ZnRuMnV (110) (space group F-43m, #216), 4.2 Å thick by PBEsol+DMFT -> largest screened d-shell local moment in the paramagnetic phase 3.455 μ_B, largest instantaneous d-electron local moment 3.619 μ_B